Simulation summary

According to HSE06, a neutral selenium-on-mercury antisite defect in ordered Cd₀.₇₅Hg₀.₂₅Se₀.₅Te₀.₅ in Amm2, orthorhombic (periodic cell with 32 atoms) has a calculated largest eigenvalue gap in the neighborhood of the Fermi level of 1.229 eV and a calculated occupied-unoccupied gap of 1.229 eV.
At the MACE-MPA-0 (machine-learned potential) level, indium replacing palladium (site 2 of 4) in HfPd₉Zn₂ in P4/mmm, tetragonal (on 1 of 36 sublattice sites) shows a substitution energy E_sub of -1.3 eV.